First-principles data

| Compound | Space group | System | Theory | Remark | Stabilization energy relative to the S interstitial (bulk reservoir for any replaced atom) [eV] |
|---|---|---|---|---|---|
| cubic Ir | Fm-3m | off-center S_Ir defect, 108 atoms in the defect-free supercell | r²SCAN | not checked against measurements | 2.47 |